Simulation summary

According to SCAN+rVV10, a Te$_\text{I}$ center (next to 2 Cd) in CdI$_{4}$Zn in P$\bar{4}$m2, tetragonal (1 out of 16) has a calculated largest eigenvalue gap in the neighborhood of the Fermi level of 1.536 eV and a calculated energy separation between the highest filled and lowest empty states of 0.415 eV.